[SOGGA] rhombohedral Ir3TiO8 [R-3]: computed band gap = 0.00 eV
[OFR2] tetragonal RuCrZrTi [P4mm]: computed band gap = 0.00 eV
[r2SCAN meta-GGA] trigonal B6P2AsSb3 [P3m1]: computed band gap = 0.20 eV
[HSE06 hybrid DFT] trigonal AlGa2P2Sb [P3m1], P = 1.5 GPa: computed band gap = 0.61 eV